First-principles data

Calculations on a parallel bilayer of InSe in AbbA AbbA stacking (site letters run upward through the stack, cations lowercase and anions uppercase) with r2SCAN+rVV10 (remark: not checked against measurements) yield a sliding energy measured from the AbbA BccB registry of 85.71 meV per unit cell and an interlayer separation measured between the facing planes of atoms of 3.884 Å.